Simulation summary

HSE03 gives CdMg₃S₄ [Pm-3m, no. 221] (remark: doubtful: it includes the strain energy of another functional's geometry) a mixing enthalpy with respect to Fm-3m CdS and Fm-3m MgS of 26.39 meV atom⁻¹.
HSE03 gives Cd₃MgS₄ [Pm-3m, no. 221] (remark: doubtful: it includes the strain energy of another functional's geometry) a mixing enthalpy with respect to Fm-3m CdS and Fm-3m MgS of 21.70 meV atom⁻¹.